H2 adsorbed on amorphous SiO2 with 4.1 OH per nm², carrying the product of O-H* + Ru(C6H6)(chd) → O-Ru(C6H6)(chd·H)* (surface cell area 1.45 nm²) was studied in optB88-vdW//r2SCAN+rVV10 (remark: not checked against measurements; one patch of a glass that a learned potential made; the precursor's own reaction is doubtful; the reference surface relaxed to a lower form; the slab has a lower form), where its energy change on adsorption of the intact molecule (negative if bound) equals -0.11 eV.